First-principles data

Calculations on F on O's site in Si5O(PO4)6 (R-3) (site 18f at 0.06 0.21 0.96) with r2SCAN with HSE06 band edges yield an emission width at 300 K (hole capture at charge -1) of 0.92 eV.